Crystal; Space group; Method; Result
Cu2(AsO4)Cl; P21/m; r²SCAN; "density ρ 4.45 g cm⁻³; E_compound − E_competing phases 36 meV atom⁻¹; E_coh per atom 3.90 eV/atom"
CaSnF₆; Fm3̄m; r2SCAN+U; ΔHf -3.3 eV/atom
AgVO3; Pnma; r2SCAN+U; computed electronic band gap 1.8 eV
PdPtF₆; R3̄; r²SCAN; "shear modulus 22 GPa; E 56 GPa"
CsK₂Au₃Bi₂; R3̄m; PBE; computed electronic band gap 1.0 eV
orthorhombic KCN; Pmmn; r²SCAN; computed electronic band gap 5.7 eV
V2ReO6; P42/mnm; r²SCAN; "density ρ 6.86 g cm⁻³; E_coh per atom 6.07 eV/atom; DOS at the Fermi level 0.336 per eV per atom"
BaNiF4; Cmc21; r²SCAN; "transport spin polarization for the optimal current direction 0.0 %; max. AM spin splitting 0.00 eV; average altermagnetic (AM) splitting of opposite-spin bands 0.000 eV; E(lowest non-altermagnetic order) − E(lowest altermagnetic order) -29.2 meV per magnetic atom"